With DFT (r2SCAN), we obtain for a chemically disordered alloy of Al₀.₇₅Sc₀.₂₅N in P6₃mc, #186 a formation energy of -1.6 eV/atom.
With DFT (r2SCAN), we obtain for AgCuAl₂O₄ in P6̄m2, #187 a formation energy of -2.2 eV/atom.
With DFT (r2SCAN), we obtain for a random alloy of YNiSb0.257Bi0.743 in F-43m a formation energy of -0.8 eV/atom.
With r2SCAN+rVV10, we obtain for PtTeBr₂ in P1̄, #2 a formation energy of -0.4 eV/atom.
With r2SCAN+U, we obtain for a chemically disordered alloy of V₀.₂₅In₁.₇₅O₃ in R3̄c, #167 a formation energy of -2.0 eV/atom.
Calculations on Sr2HfO4 in I41/acd with DFT (r2SCAN) yield a formation energy of -3.4 eV/atom.
With DFT (r2SCAN), we obtain for NdRu₂P₂ in I4/mmm, #139 a formation energy of -1.1 eV/atom.
Calculations on a chemically disordered alloy of Nb₀.₅Mn₀.₅B₂ in P6/mmm, #191 with DFT (r2SCAN) yield a formation energy of -0.5 eV/atom.
Calculations on a chemically disordered alloy of Ca₀.₅La₀.₅Ni₂Ge₂ in I4/mmm, #139 with DFT (r2SCAN) yield a formation energy of -0.6 eV/atom.
Calculations on MgTi₄N₅ in Immm, #71 with DFT (r2SCAN) yield a formation energy of -1.8 eV/atom.
With r2SCAN+rVV10, we obtain for CmI3 in R-3 a formation energy of -1.5 eV/atom.
With r2SCAN+rVV10, we obtain for a chemically disordered alloy of Cu₂CdGeTe₃Se in I4̄2m, #121 a formation energy of -0.2 eV/atom.
Calculations on a chemically disordered alloy of Y₀.₂₃₃Sr₀.₇₆₇Si in Cmcm, #63 with DFT (r2SCAN) yield a formation energy of -0.6 eV/atom.
Calculations on TaNb₃Ru₄ in P4/mmm, #123 with DFT (r2SCAN) yield a formation energy of -0.3 eV/atom.
Calculations on AgHg₂InSe₄ in I4̄2m, #121 with r2SCAN+rVV10 yield a formation energy of -0.4 eV/atom.
With DFT (r2SCAN), we obtain for a chemically disordered alloy of Cu₂SiSe₁.₁₂₅S₁.₈₇₅ in Cc, #9 a formation energy of -0.5 eV/atom.
Calculations on a chemically disordered alloy of BaZr₀.₀₉₅Sn₀.₉₀₅O₃ in Pm3̄m, #221 with DFT (r2SCAN) yield a formation energy of -2.6 eV/atom.
Calculations on a random alloy of CuGa0.733Rh0.267O2 in R-3m with DFT (r2SCAN) yield a formation energy of -1.3 eV/atom.
With DFT (r2SCAN), we obtain for K₅Na₃Mo₄O₁₆ in P1, #1 a formation energy of -2.3 eV/atom.
With DFT (r2SCAN), we obtain for a chemically disordered alloy of Cu₀.₃₃₃Ag₂.₆₆₇PSe₄ in Pmn2₁, #31 a formation energy of -0.2 eV/atom.
With DFT (r2SCAN), we obtain for a random alloy of W0.75Mo0.25B in I41/amd a formation energy of -0.4 eV/atom.
With DFT (r2SCAN), we obtain for a chemically disordered alloy of Sc₀.₇₅La₀.₂₅Pd₃ in Pm3̄m, #221 a formation energy of -0.8 eV/atom.
With DFT (r2SCAN), we obtain for Sr₃Al₂P₄ in C2/c, #15 a formation energy of -1.2 eV/atom.
Calculations on a random alloy of Y5Si1.5Sn1.5 in P63/mcm with DFT (r2SCAN) yield a formation energy of -0.8 eV/atom.